Computed values

| formula | symmetry | system | theory | result |
|---|---|---|---|---|
| LaBiAl2O6 | R32 | +3% biaxial strain in the (0001) plane, other dimensions held | MACE-MPA-0 (machine-learned potential) | energy relative to the unstrained cell 26.83 meV/atom; mean in-plane stress, positive in tension 12.00 GPa |
| monoclinic LaLuO3 | No. 12 | +2% uniaxial strain parallel to [100] | MACE-MPA-0+D3(BJ) (machine-learned potential) | energy relative to the unstrained cell 1.970 meV/atom; uniaxial stress, positive in tension 2.104 GPa |
| monoclinic GeSi13 | No. 8 | -4.5% biaxial strain in (001), no Poisson relaxation | PBEsol | energy relative to the unstrained cell 62.94 meV/atom; mean in-plane stress, positive in tension -12.04 GPa |
| monoclinic PtNiGeSi | No. 6 | +2% biaxial strain in (100), no Poisson relaxation | PET-OMat-S (machine-learned potential) | energy relative to the unstrained cell 10.64 meV/atom; mean in-plane stress, positive in tension 5.593 GPa |
| orthorhombic GdNi | No. 63 | uniaxial [001] strain of -3.6%, laterally clamped | MACE-MPA-0 (machine-learned potential) | energy relative to the unstrained cell 8.468 meV/atom; uniaxial stress, positive in tension -3.716 GPa |
| L12 Fe3Ni | - | -2.4% equibiaxial strain in (111) | PET-OMat-S (machine-learned potential) | energy relative to the unstrained cell 17.72 meV/atom; mean in-plane stress, positive in tension -13.21 GPa |
| rhombohedral ordered In0.2Ga0.8Sb | No. 160 | -1% equibiaxial strain in (0001) | PET-OMat-S (machine-learned potential) | energy relative to the unstrained cell 1.821 meV/atom; mean in-plane stress, positive in tension -0.961 GPa |
| tetragonal PbSn4Se5 | No. 139 | -1.2% equibiaxial strain in (001) | PET-MAD-S 1.6 (machine-learned potential) | energy relative to the unstrained cell 3.138 meV/atom; mean in-plane stress, positive in tension -1.609 GPa |